compound & space group & system & theory & remark & result \\
\hline
Ba$_{2}$SnBi$_{2}$ & P4/mbm & neutral vacant Sn site, 30-atom cell, μ$_{i}$ = μ$_{i}$(pure element) & rev-vdW-DF2 & doubtful: it includes the strain energy of another functional's geometry & energy of formation 0.59 eV \\
(100) Ce$_{2}$Pd$_{2}$Pb surface & P4/mbm & 7.8 Å thick & PET-OMat-S (machine-learned potential) & - & surface energy γ 0.77 J m⁻² \\
(100) PdTe$_{5}$ surface & P2/m & 5.1 Å thick & PBEsol+DMFT & - & calculated bandgap 0.00 eV \\
Zr$_{2}$AgSe$_{4}$ & I4$_{1}$/amd & substitutional Au on the Ag site, sublattice concentration 1/4 & HISS & - & electronic density of states near the Fermi level (within about 0.4 eV) 0.362 states/eV per atom \\